First-principles data

FeMgO14P4V (space group P1) was studied in r2SCAN+U shifted to the HSE06 gap, where its computed onset above band gap equals 0.04 eV, its onset of direct absorption at 10 per μm equals 4.68 eV, its direct absorption at 589 nm equals 0.00 per μm and its efficiency of an ideal solar cell 0.5 μm thick by direct absorption equals 9.4 %. Within r2SCAN meta-GGA, Au7Pd5Sr (space group Imm2) is found to have a colour CIELAB (L*) of 77, a colour CIELAB (a*) of 2, a colour CIELAB (b*) of 4 and a colour CIELAB (C*) of 4. Within r2SCAN+rVV10, K2PbSe4Zn2 (space group C2/m) is found to have an electron density of states mass of 1.2 m_e, an effective density of conduction states at 300 K of 3.3e+19 per cm³, a distance to the next conduction band of 0.04 eV, a hole mass of 0.84 m_e, a hole density of states mass of 3.0 m_e and an effective density of valence states at 300 K of 1.3e+20 per cm³. F20O4Te4Xe (space group P-1) was studied in r2SCAN+rVV10, where its field gradient Vzz (Xe) equals -220 ×10²¹ V/m², its field gradient's asymmetry (Xe) equals 0.02, its quadrupole coupling size (Xe) equals 606 MHz and its highest NQR line (Xe) equals 303 MHz. O12Sc6Tc (space group R-3) was studied in r2SCAN meta-GGA, where its electron mass (in the ab plane) equals 8.2 m_e and its electron mass (along c) equals 6.2 m_e. Pd3Au2Zn4 (space group C2/m) was studied in r2SCAN meta-GGA, where its permittivity at 633 nm (ε1) equals -12 and its permittivity at 633 nm (ε2) equals 8.2. Br3La5O10Se2 (space group C2/m) was studied in r2SCAN shifted to the HSE06 gap, where its refractive index at long wavelengths equals 1.95, its electronic permittivity equals 3.81, its refractive index at 589 nm equals 1.99, its birefringence at long wavelengths equals 0.087, its birefringence at 589 nm equals 0.093 and its Abbe number equals 34. Within r2SCAN meta-GGA, C15 LuNi2 is found to have a mean Bader charge (Lu) of 1.43 e and a mean Bader charge (Ni) of -0.72 e. Within r2SCAN meta-GGA, Sc2MgIr5B2 (space group P4/mbm) is found to have an absorption of a small sphere in water (400 to 700 nm) of 12 μm²/μm³ and an absorption of a small sphere in water (700 to 1350 nm) of 4.5 μm²/μm³. Within r2SCAN+rVV10, C10H12N4O3 (space group P21) is found to have a mean Bader charge (C) of 0.58 e, a mean Bader charge (H) of 0.16 e, a mean Bader charge (O) of -1.17 e and a mean Bader charge (N) of -1.05 e. Br4NaNbO (space group C2) was studied in r2SCAN + SOC, where its valence spin splitting equals 3 meV and its conduction spin splitting equals 16 meV. Within r2SCAN meta-GGA, Al9Fe3Si (space group P63/mmc) is found to have a mean Bader charge (Fe) of -3.23 e, a mean Bader charge (Al) of 1.21 e and a mean Bader charge (Si) of -1.18 e.